Formula & System & Functional & Remark & Result \\
\hline
clean α-Al$_2$O$_3$(0001) slab & O atom (bonded to H and C; donating an H bond to O) of intact adsorbed hexafluoroacetylacetone (enol), surface coverage 0.73 nm⁻² & HSE06 ΔSCF on r²SCAN+rVV10 geometries & its lab check passed, but had no case like this; at best metastable, as a reacted form is lower; a bond of the surface opens & core-level O 1s binding energy (from the vacuum level of the adsorbate-free surface, calibrated to one measured line) 538.69 eV; core-level O 1s binding-energy shift (relative to the substrate's own line) 3.45 eV \\
pristine am-InGaZnO$_4$ surface & surface O atom (bonded to Zn and 2 In, and to Mg of the adsorbate; 1.8 Å below the adsorbate-free surface's top heavy atom) beside reacted MgCp2 (split into C5H5Mg (on O and Zn) and C5H5 (on In)), surface coverage 0.86 nm⁻² & PBEsol ΔSCF on r²SCAN+rVV10 geometries & its lab check passed, but had no case like this; one small patch, and a learned potential made the glass; other products may be lower & core-level O 1s binding energy (from the vacuum level of the adsorbate-free surface, calibrated to one measured line) 535.92 eV; core-level O 1s binding-energy shift (relative to the substrate's own line) -0.17 eV \\
Mo(110), with half a layer of O in threefold hollows (2×1) & O atom (bonded to C, and to 2 Mo of the surface; O-C 1.19 Å, O-surface Mo 2.40 to 2.56 Å) of intact adsorbed Mo(CO)6, coverage 0.89 per nm² & RPBE ΔSCF on r²SCAN+rVV10 geometries & its lab check passed, but had no case like this; at best metastable, as a reacted form is lower & core-level O 1s binding energy (from the Fermi level, calibrated to one measured line) 532.60 eV \\
OH-terminated m-HfO$_2$(001) (7.6 bridging OH nm⁻²) & O atom (in C2H3O2; bonded to C; accepting 2 H bonds from O) of reacted acetic acid (split into C2H3O2 (on Hf) and H (on O)), surface coverage 0.95 nm⁻² & PBEsol ΔSCF on r²SCAN+rVV10 geometries & its lab check passed, but had no case like this; other products may be lower & core-level O 1s binding energy (from the vacuum level of the adsorbate-free surface, calibrated to one measured line) 536.78 eV; core-level O 1s binding-energy shift (relative to the substrate's own line) 1.37 eV \\
adsorbate-free W(110) & O atom (bonded to H and C, and to W of the surface) of intact adsorbed acetic acid, surface coverage 0.88 nm⁻² & PBEsol ΔSCF on r²SCAN+rVV10 geometries & its lab check passed, but had no case like this; at best metastable, as a reacted form is lower & core-level O 1s binding energy (from the Fermi level, calibrated to one measured line) 533.43 eV \\
silanol-terminated SiO$_2$ (α-cristobalite, (101) face) with 4.9 single ≡Si–OH sites per nm² & O atom (bonded to C and Ti; one of 4 alike) of intact adsorbed Ti(OEt)4, surface coverage 0.61 nm⁻² & r²SCAN ΔSCF on r²SCAN+rVV10 geometries & its lab check passed, but had no case like this & core-level O 1s binding energy (from the vacuum level of the adsorbate-free surface, calibrated to one measured line) 536.62 eV; core-level O 1s binding-energy shift (relative to the substrate's own line) -1.36 eV; initial-state part of the O 1s shift (relative to the substrate's own line) -0.54 eV; final-state (screening) part of the O 1s shift (relative to the substrate's own line) -0.82 eV \\
clean (110)-oriented RuAl surface & O atom (in CO; bonded to C; one of 2 alike) of reacted dicobalt hexacarbonyl tert-butylacetylene (split into C10H9Co2O4 (on Al and Ru), 2 × CO (on Ru) and H (on Ru)), surface coverage 1.00 nm⁻² & RPBE ΔSCF on r²SCAN+rVV10 geometries & its lab check passed, but had no case like this; other products may be lower & core-level O 1s binding energy (from the Fermi level, calibrated to one measured line) 531.58 eV \\
amorphous Ta$_2$O$_5$ surface with OH at an areal density of 4.7 nm⁻² & surface O atom (bonded to H and Ta, and to Ti of the adsorbate; 1.0 Å below the adsorbate-free surface's top heavy atom) beside the adsorbed product of the step O-H* + Ti(NMe2)4 → O-Ti(NMe2)3* + HNMe2, surface coverage 0.79 nm⁻² & HSE06 ΔSCF on r²SCAN+rVV10 geometries & its lab check passed, but had no case like this; one small patch, and a learned potential made the glass; the surface is metastable, as it has a lower form; the product may have lower forms & core-level O 1s binding energy (from the vacuum level of the adsorbate-free surface, calibrated to one measured line) 536.13 eV; core-level O 1s binding-energy shift (relative to the substrate's own line) 0.82 eV \\